Computed values

## orthorhombic Pd3BaGe (Imma)
r²SCAN results
interband imaginary permittivity ε″ at 3 eV: 9.7
interband imaginary permittivity ε″ at 5 eV: 4.6

## hexagonal Sn2Ga3CoSc3 (P-62m)
r²SCAN results
interband imaginary permittivity ε″ at 3 eV: 29
interband imaginary permittivity ε″ at 5 eV: 8.7

## tetragonal Zn2Ni4Y (I4/mmm)
r²SCAN results
interband imaginary permittivity ε″ at 3 eV: 11
interband imaginary permittivity ε″ at 5 eV: 5.2

## orthorhombic AuNb4Ta3 (Pmmm)
r²SCAN results
interband imaginary permittivity ε″ at 3 eV: 15
interband imaginary permittivity ε″ at 5 eV: 15